substitutional As on Si site 2 (2 Ge and 2 Si neighbors) in layer 4 of the a-Ti0.62(Si,Ge)0.38/Si0.5Ge0.5 interface (sample 1) | HSE06+SOC | segregation energy from the bulk: -0.753 eV | shift of the electron barrier: -0.762 eV
Ge-site Sb impurity in an a-Ti0.33(Si,Ge)0.67 film contacting Si0.5Ge0.5 (site 7 of sample 1, coordination shell of 4 Ti and 2 Ge) | r²SCAN (VASP, relaxed) | segregation energy from the bulk: -1.36 eV | shift of the electron barrier: -0.0548 eV | volume added by the dopant: 5.82 Å³
Ga for Si in the film (site 6, with 7 Ti as neighbours) at a contact of amorphous Ti0.50Si0.50 on Si, sample 15 | PET-MAD (a learned potential, unrelaxed) | segregation energy from the bulk: 0.44 eV
Sn for Si in the film (site 10, with 4 Ti and 3 Si as neighbours) at a contact of amorphous Ti0.50Si0.50 on Si, wide sample 10 | PET-MAD (a learned potential, unrelaxed) | segregation energy from the bulk: -0.68 eV
P substituting for Si in the film (site 1, 2 Ge and 2 Si neighbors) of the amorphous Ti0.50(Si,Ge)0.50/Si0.5Ge0.5 contact (sample 11) | HSE06 (our DFT code, unrelaxed) | segregation energy from the bulk: -0.989 eV | shift of the electron barrier: -0.155 eV
Sb for Si in plane 4 (site 1, with 4 Si as neighbours) at a contact of amorphous Ti0.50Si0.50 on Si, sample 14 | r²SCAN (VASP, relaxed, k points: 4, spin orbit: False) | segregation energy from the bulk: -0.361 eV | shift of the electron barrier: -0.442 eV | volume added by the dopant: 4.64 Å³
B-for-Ge substitution at plane 3, site 5 (2 Ge + 2 Si coordination) in wide sample 7 of the a-Ti0.50(Si,Ge)0.50-on-Si0.5Ge0.5 contact | HSE06+SOC | segregation energy from the bulk: -0.544 eV | shift of the electron barrier: 0.252 eV
phosphorus incorporated on the silicon site surrounded by 1 Ni, 2 Ge and 2 Si (plane 2, site 4) in sample 4 of Si0.5Ge0.5 contacted with amorphous Ni0.50(Si,Ge)0.50 | HSE06 (our DFT code, unrelaxed) | segregation energy from the bulk: -0.946 eV | shift of the electron barrier: -0.325 eV
P for Si in plane 5 (site 1, with 4 Si as neighbours) at a contact of amorphous Ti0.33Si0.67 on Si, sample 1 | r²SCAN (VASP, relaxed, force limit: 0.01) | segregation energy from the bulk: -0.35 eV | shift of the electron barrier: -0.994 eV | volume added by the dopant: -0.646 Å³
In substituting for Si in plane 4 (site 1, 4 Si neighbors) at the a-Pt0.50Si0.50/Si interface, sample 1 | r²SCAN (VASP, relaxed) | segregation energy from the bulk: -0.00917 eV | shift of the electron barrier: 0.254 eV | volume added by the dopant: 6.93 Å³
B-doped a-Ti0.50Si0.50/Si contact sample 11 (dopant on Si site 1, layer 2, coordination: 1 Ti + 4 Si) | PET-MAD (a learned potential, unrelaxed) | segregation energy from the bulk: -0.0715 eV
Se-on-Si defect in atomic layer 5 (site 8, next to 4 Si atoms) of the Si/amorphous Ti0.50Si0.50 junction, wide sample 1 | HSE06+SOC | segregation energy from the bulk: -0.2 eV | shift of the electron barrier: -0.362 eV
Al substituting for Si on the film side of the interface between Si and amorphous Ti0.50Si0.50 (sample 7, site 11, coordinated by 7 Ti and 2 Si) | PET-MAD (a learned potential, unrelaxed) | segregation energy from the bulk: 0.0456 eV
As for Si in the film (site 1, with 1 Ti and 3 Si as neighbours) at a contact of amorphous Ti0.50Si0.50 on Si, sample 4 | PET-MAD (a learned potential, unrelaxed) | segregation energy from the bulk: -0.357 eV
Sn substituting for Si on the film side of the interface between Si and amorphous Zr0.50Si0.50 (sample 2, site 3, coordinated by 6 Zr and 3 Si) | r²SCAN (VASP, relaxed, spin orbit: False) | segregation energy from the bulk: -0.205 eV | shift of the electron barrier: 0.00405 eV | volume added by the dopant: 8.90 Å³
Ga-for-Ge substitution at plane 5, site 5 (3 Ge + 1 Si coordination) in wide sample 3 of the a-Ti0.50(Si,Ge)0.50-on-Si0.5Ge0.5 contact | HSE06+SOC | segregation energy from the bulk: -0.364 eV | shift of the electron barrier: 0.403 eV